{"compound": "a-InGaO (In:Ga = 1:5)", "system": "O atom (neighbours Ga at 1.83 Å (which has 4 O), Ga at 1.95 Å (5 O), Ga at 2.00 Å (4 O), In at 2.62 Å (6 O)), defect-free, quenched sample 5, 1 eV broadening, energy scale calibrated to ZnO's measured peak", "method": "LAK with a full core hole on r2SCAN geometries", "remark": "not checked against measurements; a learned potential made the glass", "O K-edge σ_abs at peak 1 of 3 [Mb]": 1.18, "σ_abs at O K-edge peak 2 of 3 [Mb]": 0.61, "σ_peak (O K-edge XAS, peak 3 of 3) [Mb]": 0.58}
{"compound": "a-InZnO (In:Zn = 1:5)", "system": "O atom (neighbours Zn at 1.87 Å (which has 4 O), Zn at 1.89 Å (4 O), Zn at 1.89 Å (4 O)), defect-free, quenched sample 1, rearranged to a lower form, 1 eV broadening, energy scale calibrated to ZnO's measured peak", "method": "r2SCAN with half a core hole", "remark": "not checked against measurements; a learned potential made the glass", "O K-edge σ_abs at peak 1 of 4 [Mb]": 0.97, "σ_abs at O K-edge peak 2 of 4 [Mb]": 0.87, "σ_peak (O K-edge XAS, peak 3 of 4) [Mb]": 0.55, "O K-edge NEXAFS peak height (absolute cross section, 4th of 4 peaks) [Mb]": 0.61}
{"compound": "In-Ga-Zn oxide (amorphous, 2:1:2 metal atomic ratio)", "system": "O atom (neighbours Zn at 1.97 Å (which has 4 O), In at 2.05 Å (4 O), In at 2.17 Å (6 O), Zn at 2.44 Å (5 O); 2.22 Å from the defect) at an O vacancy (charge +2; the missing O was bonded to 2 In, 1 Ga and 1 Zn; nearest metals Zn at 2.0 Å, Ga at 2.5 Å, In at 2.6 Å, In at 2.7 Å and Ga at 2.8 Å), 1 eV broadening, energy scale calibrated to ZnO's measured peak", "method": "r2SCAN with a full core hole", "remark": "not checked against measurements; a learned potential made the glass", "O K-edge σ_abs at peak 1 of 3 [Mb]": 0.80, "σ_abs at O K-edge peak 2 of 3 [Mb]": 0.97, "σ_peak (O K-edge XAS, peak 3 of 3) [Mb]": 0.44}
{"compound": "a-GaZnO (Ga:Zn = 1:2)", "system": "O atom (of a hydroxyl; neighbours Ga at 1.88 Å (which has 4 O), Zn at 1.96 Å (4 O); H at 0.993 Å; 0.99 Å from the defect) at interstitial H (charge +1; as a hydroxyl; nearest metals Zn at 2.4 Å, Ga at 2.4 Å, Zn at 2.5 Å, Zn at 2.7 Å and Ga at 2.9 Å), 1 eV broadening, energy scale calibrated to ZnO's measured peak", "method": "r2SCAN with half a core hole", "remark": "not checked against measurements; a learned potential made the glass", "O K-edge σ_abs at peak 1 of 3 [Mb]": 0.59, "σ_abs at O K-edge peak 2 of 3 [Mb]": 1.38, "σ_peak (O K-edge XAS, peak 3 of 3) [Mb]": 1.33}
{"compound": "In-Ga-Zn oxide (amorphous, 3:1:1 metal atomic ratio)", "system": "O atom (neighbours Zn at 2.01 Å (which has 4 O), In at 2.12 Å (5 O), In at 2.15 Å (5 O), In at 2.18 Å (5 O)), defect-free, quenched sample 6, 1 eV broadening, energy scale calibrated to ZnO's measured peak", "method": "r2SCAN with a full core hole", "remark": "not checked against measurements; a learned potential made the glass", "O K-edge σ_abs at peak 1 of 2 [Mb]": 1.24, "σ_abs at O K-edge peak 2 of 2 [Mb]": 0.67}
{"compound": "a-GaZnO (Ga:Zn = 1:1)", "system": "O atom (of a hydroxyl; neighbours Ga at 1.88 Å (which has 4 O), Ga at 1.90 Å (4 O); H at 1.003 Å; 1.0 Å from the defect) at interstitial H (charge +1; as a hydroxyl; nearest metals Ga at 2.4 Å, Ga at 2.5 Å, Zn at 2.8 Å, Zn at 2.8 Å and Ga at 3.0 Å), 1 eV broadening, energy scale calibrated to ZnO's measured peak", "method": "r2SCAN with a full core hole", "remark": "not checked against measurements; a learned potential made the glass", "O K-edge peak absorption cross section (single peak) [Mb]": 1.44}
{"compound": "amorphous In-Ga-Zn oxide (In:Ga:Zn = 3:2:1)", "system": "O atom (neighbours Ga at 1.85 Å (which has 5 O), In at 2.16 Å (6 O), In at 2.23 Å (6 O)), defect-free, quenched sample 3, 1 eV broadening, energy scale calibrated to ZnO's measured peak", "method": "LAK with a full core hole on r2SCAN geometries", "remark": "not checked against measurements; a learned potential made the glass", "O K-edge σ_abs at peak 1 of 5 [Mb]": 0.75, "σ_abs at O K-edge peak 2 of 5 [Mb]": 0.88, "σ_peak (O K-edge XAS, peak 3 of 5) [Mb]": 0.81, "O K-edge NEXAFS peak height (absolute cross section, 4th of 5 peaks) [Mb]": 0.57, "O K-edge NEXAFS peak height (absolute cross section, 5th of 5 peaks) [Mb]": 0.38}
{"compound": "amorphous Ga-Zn oxide (Ga:Zn = 5:1)", "system": "O atom (neighbours Ga at 1.87 Å (which has 5 O), Ga at 1.93 Å (5 O), Ga at 1.95 Å (5 O)), defect-free, quenched sample 3, 1 eV broadening, energy scale calibrated to ZnO's measured peak", "method": "r2SCAN with a full core hole", "remark": "not checked against measurements; a learned potential made the glass", "O K-edge σ_abs at peak 1 of 2 [Mb]": 1.30, "σ_abs at O K-edge peak 2 of 2 [Mb]": 0.70}
{"compound": "amorphous In-Zn oxide (In:Zn = 1:2)", "system": "O atom (neighbours Zn at 1.99 Å (which has 4 O), Zn at 2.09 Å (4 O), In at 2.10 Å (5 O), In at 2.25 Å (6 O); 1.68 Å from the defect) at an O vacancy (charge +2; the missing O was bonded to 2 In and 2 Zn; nearest metals Zn at 1.9 Å, In at 1.9 Å, Zn at 2.0 Å, In at 2.5 Å and Zn at 3.0 Å), 1 eV broadening, energy scale calibrated to ZnO's measured peak", "method": "LAK with a full core hole on r2SCAN geometries", "remark": "not checked against measurements; a learned potential made the glass", "O K-edge σ_abs at peak 1 of 5 [Mb]": 0.86, "σ_abs at O K-edge peak 2 of 5 [Mb]": 0.83, "σ_peak (O K-edge XAS, peak 3 of 5) [Mb]": 0.68, "O K-edge NEXAFS peak height (absolute cross section, 4th of 5 peaks) [Mb]": 0.49, "O K-edge NEXAFS peak height (absolute cross section, 5th of 5 peaks) [Mb]": 0.43}
{"compound": "amorphous In-Ga-Zn oxide (In:Ga:Zn = 2:3:1)", "system": "O atom (neighbours Ga at 1.80 Å (which has 4 O), Ga at 1.85 Å (4 O), In at 2.28 Å (5 O); 3.38 Å from the defect) at an O vacancy (charge +2; the missing O was bonded to 1 In and 2 Ga; nearest metals Ga at 2.4 Å, In at 2.5 Å, Ga at 3.4 Å, In at 3.4 Å and Ga at 3.4 Å), 1 eV broadening, energy scale calibrated to ZnO's measured peak", "method": "r2SCAN with a full core hole", "remark": "not checked against measurements; a learned potential made the glass; includes a lasting rearrangement of the glass", "O K-edge σ_abs at peak 1 of 3 [Mb]": 0.85, "σ_abs at O K-edge peak 2 of 3 [Mb]": 1.05, "σ_peak (O K-edge XAS, peak 3 of 3) [Mb]": 0.37}
{"compound": "In-Ga-Zn oxide (amorphous, 2:1:3 metal atomic ratio)", "system": "O atom (neighbours Ga at 1.89 Å (which has 4 O), Zn at 1.96 Å (4 O), Zn at 2.07 Å (4 O), In at 2.38 Å (3 O); 3.18 Å from the defect) at an O vacancy (charge 0; the missing O was bonded to 2 In and 2 Zn; nearest metals In at 1.6 Å, Zn at 1.8 Å, In at 2.3 Å, Zn at 2.5 Å and Zn at 3.4 Å), 1 eV broadening, energy scale calibrated to ZnO's measured peak", "method": "r2SCAN with half a core hole", "remark": "not checked against measurements; a learned potential made the glass", "O K-edge σ_abs at peak 1 of 3 [Mb]": 1.42, "σ_abs at O K-edge peak 2 of 3 [Mb]": 0.79, "σ_peak (O K-edge XAS, peak 3 of 3) [Mb]": 0.49}
{"compound": "a-InGaO (In:Ga = 1:1)", "system": "O atom (neighbours In at 2.07 Å (which has 6 O), In at 2.08 Å (6 O), In at 2.11 Å (6 O)), defect-free, quenched sample 7, 1 eV broadening, energy scale calibrated to ZnO's measured peak", "method": "r2SCAN with a full core hole", "remark": "not checked against measurements; a learned potential made the glass", "O K-edge σ_abs at peak 1 of 3 [Mb]": 0.76, "σ_abs at O K-edge peak 2 of 3 [Mb]": 0.92, "σ_peak (O K-edge XAS, peak 3 of 3) [Mb]": 0.42}
{"compound": "a-GaZnO (Ga:Zn = 2:1)", "system": "O atom (neighbours Ga at 1.85 Å (which has 4 O), Ga at 1.94 Å (5 O), Ga at 1.99 Å (4 O), Ga at 2.25 Å (5 O)), defect-free, quenched sample 4, 1 eV broadening, energy scale calibrated to ZnO's measured peak", "method": "LAK with a full core hole on r2SCAN geometries", "remark": "not checked against measurements; a learned potential made the glass", "O K-edge σ_abs at peak 1 of 3 [Mb]": 1.30, "σ_abs at O K-edge peak 2 of 3 [Mb]": 0.97, "σ_peak (O K-edge XAS, peak 3 of 3) [Mb]": 0.90}
{"compound": "Ga₂O₃ (amorphous)", "system": "O atom (neighbours Ga at 1.82 Å (which has 5 O), Ga at 1.90 Å (5 O), Ga at 1.95 Å (5 O)), defect-free, quenched sample 3, 1 eV broadening, energy scale calibrated to ZnO's measured peak", "method": "LAK with a full core hole on r2SCAN geometries", "remark": "not checked against measurements; a learned potential made the glass", "O K-edge σ_abs at peak 1 of 4 [Mb]": 0.97, "σ_abs at O K-edge peak 2 of 4 [Mb]": 0.89, "σ_peak (O K-edge XAS, peak 3 of 4) [Mb]": 0.81, "O K-edge NEXAFS peak height (absolute cross section, 4th of 4 peaks) [Mb]": 0.51}
{"compound": "a-InGaZnO₄ at a low density of 4.75 g/cm³", "system": "O atom (neighbours Ga at 1.81 Å (which has 4 O), In at 2.09 Å (5 O), Zn at 2.18 Å (5 O), In at 2.41 Å (5 O)), defect-free, quenched sample 8, 1 eV broadening, energy scale calibrated to ZnO's measured peak", "method": "r2SCAN with half a core hole", "remark": "not checked against measurements; a learned potential made the glass", "O K-edge σ_abs at peak 1 of 3 [Mb]": 1.12, "σ_abs at O K-edge peak 2 of 3 [Mb]": 0.95, "σ_peak (O K-edge XAS, peak 3 of 3) [Mb]": 0.91}
{"compound": "amorphous In-Ga-Zn oxide (In:Ga:Zn = 4:2:3)", "system": "O atom (neighbours Ga at 1.96 Å (which has 4 O), Zn at 2.00 Å (4 O), Ga at 2.01 Å (5 O), In at 2.40 Å (6 O)), defect-free, quenched sample 5, 1 eV broadening, energy scale calibrated to ZnO's measured peak", "method": "r2SCAN with a full core hole", "remark": "not checked against measurements; a learned potential made the glass", "O K-edge σ_abs at peak 1 of 2 [Mb]": 1.41, "σ_abs at O K-edge peak 2 of 2 [Mb]": 0.97}
{"compound": "In-Ga-Zn oxide (amorphous, 1:3:6 metal atomic ratio)", "system": "O atom (neighbours Ga at 1.80 Å (which has 4 O), Zn at 1.94 Å (4 O), Zn at 1.99 Å (4 O)), defect-free, quenched sample 7, 1 eV broadening, energy scale calibrated to ZnO's measured peak", "method": "LAK with a full core hole on r2SCAN geometries", "remark": "not checked against measurements; a learned potential made the glass", "O K-edge σ_abs at peak 1 of 2 [Mb]": 1.10, "σ_abs at O K-edge peak 2 of 2 [Mb]": 0.42}
{"compound": "amorphous In-Ga oxide (In:Ga = 2:1)", "system": "O atom (neighbours Ga at 1.82 Å (which has 4 O), In at 2.07 Å (6 O), In at 2.19 Å (5 O)), defect-free, quenched sample 4, rearranged to a lower form, 1 eV broadening, energy scale calibrated to ZnO's measured peak", "method": "r2SCAN with half a core hole", "remark": "not checked against measurements; a learned potential made the glass", "O K-edge σ_abs at peak 1 of 4 [Mb]": 1.16, "σ_abs at O K-edge peak 2 of 4 [Mb]": 0.89, "σ_peak (O K-edge XAS, peak 3 of 4) [Mb]": 0.93, "O K-edge NEXAFS peak height (absolute cross section, 4th of 4 peaks) [Mb]": 0.54}
{"compound": "a-InZnO (In:Zn = 5:1)", "system": "O atom (neighbours In at 2.12 Å (which has 6 O), In at 2.15 Å (5 O), In at 2.16 Å (6 O), In at 2.22 Å (6 O)), defect-free, quenched sample 1, 1 eV broadening, energy scale calibrated to ZnO's measured peak", "method": "r2SCAN with half a core hole", "remark": "not checked against measurements; a learned potential made the glass", "O K-edge σ_abs at peak 1 of 2 [Mb]": 1.13, "σ_abs at O K-edge peak 2 of 2 [Mb]": 1.15}
{"compound": "amorphous In-Ga-Zn oxide (In:Ga:Zn = 1:4:1)", "system": "O atom (neighbours Ga at 1.82 Å (which has 4 O), Ga at 1.87 Å (4 O), Ga at 1.99 Å (5 O)), defect-free, quenched sample 1, 1 eV broadening, energy scale calibrated to ZnO's measured peak", "method": "LAK with a full core hole on r2SCAN geometries", "remark": "not checked against measurements; a learned potential made the glass", "O K-edge σ_abs at peak 1 of 2 [Mb]": 0.99, "σ_abs at O K-edge peak 2 of 2 [Mb]": 1.05}
{"compound": "amorphous In-Zn oxide (In:Zn = 1:3)", "system": "O atom (neighbours Zn at 2.04 Å (which has 4 O), Zn at 2.12 Å (5 O), In at 2.14 Å (6 O), In at 2.17 Å (5 O)), defect-free, quenched sample 5, 1 eV broadening, energy scale calibrated to ZnO's measured peak", "method": "r2SCAN with a full core hole", "remark": "not checked against measurements; a learned potential made the glass", "O K-edge σ_abs at peak 1 of 2 [Mb]": 1.07, "σ_abs at O K-edge peak 2 of 2 [Mb]": 0.82}
{"compound": "a-InGaO (In:Ga = 1:2)", "system": "O atom (neighbours Ga at 1.94 Å (which has 5 O), In at 2.10 Å (6 O), Ga at 2.13 Å (6 O), In at 2.14 Å (5 O)), defect-free, quenched sample 1, rearranged to a lower form, 1 eV broadening, energy scale calibrated to ZnO's measured peak", "method": "LAK with a full core hole on r2SCAN geometries", "remark": "not checked against measurements; a learned potential made the glass", "O K-edge σ_abs at peak 1 of 2 [Mb]": 0.61, "σ_abs at O K-edge peak 2 of 2 [Mb]": 1.16}
{"compound": "a-InZnO (In:Zn = 2:1)", "system": "O atom (neighbours Zn at 2.16 Å (which has 4 O), In at 2.26 Å (6 O), In at 2.32 Å (6 O), In at 2.32 Å (6 O)), defect-free, quenched sample 6, 1 eV broadening, energy scale calibrated to ZnO's measured peak", "method": "LAK with a full core hole on r2SCAN geometries", "remark": "not checked against measurements; a learned potential made the glass", "O K-edge σ_abs at peak 1 of 4 [Mb]": 1.03, "σ_abs at O K-edge peak 2 of 4 [Mb]": 0.72, "σ_peak (O K-edge XAS, peak 3 of 4) [Mb]": 0.35, "O K-edge NEXAFS peak height (absolute cross section, 4th of 4 peaks) [Mb]": 0.34}
{"compound": "In-Ga-Zn oxide (amorphous, 3:1:2 metal atomic ratio)", "system": "O atom (neighbours Ga at 1.87 Å (which has 4 O), Zn at 1.99 Å (4 O), Zn at 2.14 Å (4 O), Ga at 2.14 Å (5 O)), defect-free, quenched sample 5, 1 eV broadening, energy scale calibrated to ZnO's measured peak", "method": "r2SCAN with a full core hole", "remark": "not checked against measurements; a learned potential made the glass", "O K-edge σ_abs at peak 1 of 4 [Mb]": 1.53, "σ_abs at O K-edge peak 2 of 4 [Mb]": 1.16, "σ_peak (O K-edge XAS, peak 3 of 4) [Mb]": 0.36, "O K-edge NEXAFS peak height (absolute cross section, 4th of 4 peaks) [Mb]": 0.40}